First-principles data

We ran LDA on r2SCAN+rVV10 geometries on Gd in place of Hf at the 180° domain wall on (100) in polar orthorhombic (Pca21) HfO2 (with the tetragonal pattern reversed and the polar layers in register, charge -1, defect at (0, 0, 0) of the non-polar parent's cell, one defect per 51 Å² of wall, wall moving with oxygen crossing the cation plane) (remark: not checked against measurements; uncorrected for its images' field, which can attract the wall) and found that its activation energy of the single wall step that crosses the defect, taken in the easier direction is 0.030 eV, its domain-wall step barrier through the defect, harder direction is 0.221 eV, its overall migration barrier of the domain wall past the defect in the easier direction is 0.355 eV and its largest overall uphill energy for the domain wall to get past the defect, harder of the two directions is 0.362 eV.
When the reaction 3 Mo(PF3)6(g) + 1/2 Si2H6(g) → Mo3Si(s) + 18 PF3(g) + 3/2 H2(g) is calculated with ωB97M-V with measured sublimation enthalpies and rev-vdW-DF2's formation energy of the solid (remark: this method missed its lab check), the ΔrH(298 K) is 5.18 eV.